DFT results

Within HSE, BaMnV2O8 in C2/m is found to have a theoretical smallest direct band-gap energy Eg,dir of 3.50 eV.
Within r²SCAN, TiNiRuGa in F-43m is found to have a bare Drude plasma energy of 3.58 eV, a lowest plasmon energy of 16.07 eV, a solar absorptance of an opaque sample of 48 %, a fraction of daylight transmitted by a 10-nm-thick film of 20 % and an average interband dielectric loss factor ε″ over the 800–2500 nm band of 21.
Within r²SCAN, La4Pt7 in C222 is found to have an imaginary part of the interband dielectric function at 0.5 eV of 59, an imaginary part of the interband dielectric function at 0.75 eV of 33, an imaginary part of the interband dielectric function at 1 eV of 28, an imaginary part of the interband dielectric function at 1.25 eV of 20, an imaginary part of the interband dielectric function at 1.5 eV of 17 and an imaginary part of the interband dielectric function at 2 eV of 13.
AgIn2Sn in P4/mmm was studied in r²SCAN, where its electronic density of states at the Fermi level N(EF) equals 0.36 per eV per atom.
Within r²SCAN + spin-orbit coupling, Ag2W2O7 in P-1 is found to have a spin splitting ΔEVB of 0.00 meV, a valence-band linear Rashba/Dresselhaus spin-splitting coefficient of 0.00 eV Å, an energy separation of the spin-split conduction bands of 0.00 meV and a coefficient α of the linear-in-k spin splitting in the conduction band of 0.00 eV Å.
CaMgBe2H8 in P-3 was studied in r²SCAN, where its hole effective mass in the ab plane equals 2.3 m0 and its mh* along c equals 1.4 m0.
Cu2Sb3 in R-3c was studied in r²SCAN, where its volume equals 21.6 Å³/atom.
ordered Hf0.875Zr0.125O2 in P1 was studied in r²SCAN, where its elastic stiffness constant C11 equals 370 GPa, its elastic stiffness constant C12 equals 176 GPa, its elastic stiffness constant C13 equals 129 GPa, its elastic stiffness constant C22 equals 365 GPa, its elastic stiffness constant C23 equals 129 GPa and its elastic stiffness constant C33 equals 384 GPa.
Mn2PdPt5 in Pbam was studied in r²SCAN, where its mean Bader charge on manganese atoms equals 1.10 e, its mean Bader charge on palladium atoms equals -0.13 e and its mean Bader charge on platinum atoms equals -0.42 e.
Ba6Sb2PN in P2_1/c was studied in r²SCAN+rVV10, where its electric field gradient Vzz at N equals 0.55 ×10²¹ V/m², its EFG asymmetry (N) equals 0.52, its N quadrupolar coupling constant CQ (absolute value) equals 0.271 MHz and its highest N NQR frequency equals 0.238 MHz.
ZrBe13 in Fm-3c was studied in r²SCAN, where its R(450 nm) equals 48 %, its R(550 nm) equals 48 %, its R(633 nm) equals 45 % and its R(650 nm) equals 44 %.
Zr2CrB6 in P6/mmm was studied in r²SCAN, where its ΔEf equals -0.75 eV per atom.
Within r²SCAN, ordered Sr0.5Ca0.5OHCl in P3m1 is found to have a first-neighbor distance r(O–H) of 0.97 Å, a first-neighbor distance r(Ca–O) of 2.39 Å, a first-neighbor distance r(Sr–O) of 2.43 Å and a first-neighbor distance r(H–Cl) of 2.74 Å.
Within r²SCAN+rVV10, C10H18CaO5 in P-1 is found to have an energy spacing of the two uppermost valence bands of 0.01 eV.
Sr2Ag5Ga3 in P-4m2 was studied in r²SCAN, where its imaginary part of the interband dielectric function at 0.5 eV equals 68, its imaginary part of the interband dielectric function at 0.75 eV equals 65, its imaginary part of the interband dielectric function at 1 eV equals 41, its imaginary part of the interband dielectric function at 1.25 eV equals 26, its imaginary part of the interband dielectric function at 1.5 eV equals 22 and its imaginary part of the interband dielectric function at 2 eV equals 18.
Within r²SCAN + spin-orbit coupling, BiZrO4 in P-1 is found to have a spin splitting ΔEVB of 0.00 meV, a valence-band linear Rashba/Dresselhaus spin-splitting coefficient of 0.00 eV Å, an energy separation of the spin-split conduction bands of 0.00 meV and a coefficient α of the linear-in-k spin splitting in the conduction band of 0.00 eV Å.